Simulation summary

cubic PdNi3 in No. 225 was studied in MEAM (force field) (remark: without LO-TO splitting), where its highest zone-center phonon frequency equals 276 cm⁻¹.

Within PET-OMat-S (machine-learned potential), hexagonal Mg10CdPb in No. 189 is found to have a formation energy of -0.03 eV per atom.